First-principles data

TaWCSi in C2/m, -1.2% biaxial strain in the (001) plane | DFT (PBE) | near-Fermi-level density of states (DOS, window half-width ≈ 0.2 eV): 0.389 states/eV per atom
Cd4Se3Te in Cm | Stillinger-Weber (force field) | cell volume per atom: 29 Å³/atom